Within r²SCAN+rVV10, KSnBr₃ (space group P2₁/m, No. 11) is found to have a mass density of 3.97 g/cm^3, an energy relative to competing phases of 16 meV/atom and a cohesive energy (E_coh) of 3.06 eV per atom. CsCuF₄ (space group I4/mcm, No. 140) was studied in r²SCAN+rVV10, where its mass density equals 4.06 g/cm^3, its energy relative to competing phases equals 85 meV/atom and its cohesive energy (E_coh) equals 3.57 eV per atom. Ti₂In₅ (space group P4/mbm, No. 127) was studied in DFT (r2SCAN), where its mass density equals 7.35 g/cm^3, its energy relative to competing phases equals -102 meV/atom, its cohesive energy (E_coh) equals 3.30 eV per atom and its Fermi-level density of states equals 0.36 per eV per atom. Tl₂BaTe₂O₈ (space group R3̄m, No. 166) was studied in DFT (PBE), where its mass density equals 6.03 g/cm^3, its energy relative to competing phases equals 55 meV/atom and its cohesive energy (E_coh) equals 3.96 eV per atom. Experimentally, BiPO4 (P3221) has a density of 5.534 g/cm³ (ximengite, X-ray). hexagonal BiPO₄ was studied in DFT (r2SCAN), where its mass density equals 5.51 g/cm^3, its energy relative to competing phases equals 10 meV/atom and its cohesive energy (E_coh) equals 4.92 eV per atom. Within r²SCAN+rVV10, CaHBO3 (space group P21) is found to have a mass density of 2.62 g/cm^3, an energy relative to competing phases of 9 meV/atom and a cohesive energy (E_coh) of 5.84 eV per atom. Experiment gives NbCoSb (F-43m) a density of 8.853 g/cm³ (half-Heusler, polycrystal, from lattice constant, hot pressed at 1000 C, X-ray density). half-Heusler NbCoSb was studied in DFT (r2SCAN), where its mass density equals 8.64 g/cm^3, its energy relative to competing phases equals 159 meV/atom, its cohesive energy (E_coh) equals 4.76 eV per atom and its Fermi-level density of states equals 1.14 per eV per atom. CsRu2Sb2 (space group I4/mmm) was studied in DFT (r2SCAN), where its mass density equals 6.78 g/cm^3, its energy relative to competing phases equals 104 meV/atom, its cohesive energy (E_coh) equals 3.90 eV per atom and its Fermi-level density of states equals 0.65 per eV per atom. Sc₂CuAl (space group Fm3̄m, No. 225) was studied in DFT (r2SCAN), where its mass density equals 4.06 g/cm^3, its energy relative to competing phases equals 43 meV/atom, its cohesive energy (E_coh) equals 4.24 eV per atom and its Fermi-level density of states equals 0.62 per eV per atom. Within r²SCAN+rVV10, Cs₃Be₂I₇ (space group P6₃, No. 173) is found to have a mass density of 3.94 g/cm^3, an energy relative to competing phases of 49 meV/atom and a cohesive energy (E_coh) of 2.91 eV per atom. CaPdH (space group Cmcm, No. 63) was studied in DFT (r2SCAN), where its mass density equals 5.14 g/cm^3, its energy relative to competing phases equals 108 meV/atom, its cohesive energy (E_coh) equals 3.43 eV per atom and its Fermi-level density of states equals 0.30 per eV per atom. TlPO₂F₂ (space group I4₁, No. 80) was studied in DFT (r2SCAN), where its mass density equals 4.89 g/cm^3, its energy relative to competing phases equals 21 meV/atom and its cohesive energy (E_coh) equals 4.44 eV per atom. Within DFT (r2SCAN), TlBiS₂ (space group P6₃/mmc, No. 194) is found to have a mass density of 7.27 g/cm^3, an energy relative to competing phases of -22 meV/atom and a cohesive energy (E_coh) of 3.06 eV per atom. švenekite (CaH₄As₂O₈) was studied in DFT (r2SCAN), where its mass density equals 3.28 g/cm^3, its energy relative to competing phases equals 23 meV/atom and its cohesive energy (E_coh) equals 4.22 eV per atom. Mg5Ga3 (space group I4/mcm) was studied in DFT (r2SCAN), where its mass density equals 3.47 g/cm^3, its cohesive energy (E_coh) equals 2.25 eV per atom and its Fermi-level density of states equals 0.384 per eV per atom. CaSnP2Se6 (space group Pc) was studied in DFT (r2SCAN), where its mass density equals 4.45 g/cm^3 and its cohesive energy (E_coh) equals 3.40 eV per atom.